First-principles data

| Compound | Symmetry | Case | Method | Result |
|---|---|---|---|---|
| orthorhombic CaIn2O4 | Cmcm | - | r²SCAN | lattice constant a 3.202 Å; lattice constant b 10.57 Å; lattice constant c 10.46 Å |
| hexagonal Hf6ZnSn2 | P-62m | (10-10) surface plane, 13.2 Å film | HISS | work function 4.05 eV |
| monoclinic Ba8Zn4N4SbAs2P | Cm | - | HSE06 | energy of formation -0.82 eV per atom |
| SrCu3O4 | Pm-3n | Ga substituting for Cu, 1 in 12 | r2SCAN+SOC | density of states within about 0.4 eV of the Fermi level 0.380 states/eV per atom |